{"compound": "Sn3Ge3Se3STe2", "space_group": "No. 8", "method": "r²SCAN50", "remark": "doubtful: it includes the strain energy of another functional's geometry", "energy of mixing from Sn3Ge3Se4Te2 and Sn3Ge3S4Te2 in the Cm structure [meV/atom]": -6.688}